## AgCd2GaS4 (Pmn21)
DD-RSH-CAM with spin-orbit coupling results
calculated DD-RSH-CAM minimum direct gap minus fundamental gap: 0.00 eV